First-principles data

Formula	System	Theory	Remark	¹¹⁵In quadrupole coupling C_Q (eQV_zz/h) [MHz]
amorphous InGaZnO4 generated with a cooling rate of 270 K/ps	In atom (bonded to 5 O at 2.09 to 2.13 Å), no defects, quench #7	LAK on r2SCAN geometries	such values missed their lab check, which had only other elements; a learned potential made the glass	244